PBEsol run on Ge1 O6 Ti2 (C222, No. 21), uniaxial ε_[100] = +2.4%, ε_⊥ = 0 finished: calculated smallest direct gap = 3.651 eV
GLLB-SC run on Ge2 Sc2 Se5 (P-3m1, No. 164) finished: calculated smallest direct gap = 1.316 eV
HSE06 run on NaMnBi (P4/nmm) finished: calculated smallest direct gap = 1.106 eV, largest spin moment on one atom = 4.340 μB [measured: ordered moment = 4.58 μB (PbFCl type, for Mn, extrapolated to 0 K)]
r2SCAN+rVV10 run on Pt1 Se4 Zr1 (P2/m, No. 10), at p = 2 GPa finished: calculated smallest direct gap = 0.587 eV